DFT results

wurtzite CdTe (space group P63mc), +1.6% biaxial strain in the (0001) plane
functional: SevenNet-l3i5+D3(BJ) (machine-learned potential)
lowest Γ-point phonon frequency excluding acoustic modes (imaginary reported as negative): 23.55 1/cm

Ti2W2AlC3 (space group P3m1)
functional: PET-OMat-S (machine-learned potential)
lowest Γ-point phonon frequency excluding acoustic modes (imaginary reported as negative): 42.61 1/cm

W4Mo (space group R-3m), +2% biaxial strain in the (0001) plane
functional: EAM (force field)
lowest Γ-point phonon frequency excluding acoustic modes (imaginary reported as negative): 145.3 1/cm

Na2VF6 (space group C2/m)
functional: PET-OMat-S (machine-learned potential)
lowest Γ-point phonon frequency excluding acoustic modes (imaginary reported as negative): -70.85 1/cm